With HSE, we obtain for rhombohedral CuSiAsSe in R3m (remark: without LO-TO splitting) a maximum zone-center phonon frequency (no LO-TO splitting) of 487 1/cm.

Calculations on rocksalt titanium carbide in Fm3̄m (+1.5% uniaxial strain along [001]) with GGA-PBEsol yield a softest optical mode frequency at q = 0 (negative if unstable) of 503.6 1/cm, a phonon-limited basal-plane resistivity at 300 K of 12.63 μΩ-cm, a phonon-limited resistivity along the c axis at 300 K of 13.60 μΩ-cm, a λep of 0.203 and an electron mean free path λ (300 K) of 20.73 nm. In experiments on unstrained TiC (Fm-3m), the resistivity is 60 μΩ cm (298 K).